crystal, symmetry, functional, γ_surf [J m-2]
Sc6O5N (01-14) surface, "P-3m1, no. 164", r²SCAN, 1.2
Ac2InGe2 (100) surface, "P4/mbm, no. 127", PBEsol, 0.9